crystal  space group  functional  shear modulus [GPa]  Young's modulus [GPa]
Tl$_2$UO$_6$  P321  r2SCAN+rVV10  18  51